First-principles data

At the DFT-r2SCAN level, the H interstitial (H_i) in Ge (at the measured lattice, charge +1, D3d symmetry, atom: the defect's H, with 2 Ge as neighbours) shows a Ge–H–Ge bond angle of 180 degrees.